Calculated properties

Compound; Symmetry; Case; Theory; Result
SrP3; C2/m; -; the RPA on formation and cohesion (on r2SCAN's orbitals); "atomisation energy per atom within the random phase approximation (RPA) 3.65 eV atom⁻¹; RPA formation energy -0.76 eV atom⁻¹"
VO(SeO3); P21/c; -; DFT-r2SCAN; calculated electronic band gap 1.44 eV
CeNi4Ga; Cmmm; -; DFT-r2SCAN; V/N 14.0 Å3/atom
Ca2Zn3Pb6; Cmcm; (130) surface; DFT-r2SCAN; E_vac − EF 3.89 eV
Mn7PdN2; P4/mmm; -; DFT-r2SCAN; "crystallographic density Dx 6.82 g/cm3; decomposition energy (negative if stable) 6 meV per atom; E_coh 4.05 eV atom⁻¹; electronic density of states at the Fermi level N(EF) 0.39 per eV per atom"
Fe14ZnGe; Cmmm; -; DFT-r2SCAN; V/N 11.9 Å3/atom
Ti3V2Ge3; P63/mcm; -; r2SCAN+DMFT at 600 K with a fixed double counting, paramagnetic; "PM-state E_gap (DMFT) 0.0 eV; m*/m_band (DMFT) 1.25; coefficient of the T-linear electronic heat capacity per formula unit in DMFT 18.6 mJ/(mol K²); largest instantaneous local magnetic moment along one axis from DMFT 1.82 μ_B; DMFT long-time local moment along one axis in the paramagnetic state, maximum over sites 0.21 μ_B"
NaYZrS4; P2/m; -; DFT-HSE06; calculated electronic band gap 2.00 eV